When the recoil ejection of AlF from the surface of initially clean Al(110) with 13.3 F atoms added per nm² (12.36 eV outward recoil normal to the surface applied to all of AlF including shared ligands, one trajectory, 1 Al-Al, 5 Al-F, 1 F-Al bonds to the surface, Al 2.37 Å below the highest atom, A = 0.90 nm², T = 0 K) is calculated with r2SCAN molecular dynamics, the surface-normal KE of AlF at 7.68 fs is 10.20 eV, the surface-normal KE of AlF at 16.6 fs is 6.68 eV, the surface-normal KE of AlF at 27.33 fs is 4.21 eV, the surface-normal KE of AlF at 39.33 fs is 2.78 eV, the surface-normal KE of AlF at 55.7 fs is 1.75 eV and the surface-normal KE of AlF at 76.85 fs is 1.18 eV.